low-cristobalite SiO<sub>2</sub> (101) facet terminated by single silanols at 4.9/nm², Sb atom (in C2H6NSb; bonded to N, and to O of the surface) of the adsorbed product of the step O-Sb(NMe2)2* + H → O-Sb(NMe2)* + HNMe2 (earlier: Sb(NMe2)3 binds at O-H and loses NMe2 as HNMe2), surface coverage 0.61 nm⁻²
functional: HSE06 ΔSCF on r2SCAN+rVV10 geometries
remark: its lab check passed, but had no case like this; its calibration, in a metal, may not carry over; the product may have lower forms; less sure, as electrons probably drifted into a level that the hole pulls down; about the mean of a spin-split line
Sb 3d5/2 core ionization energy (relative to the vacuum level of the surface with no adsorbate, calibrated using one experimental peak): 535.19 eV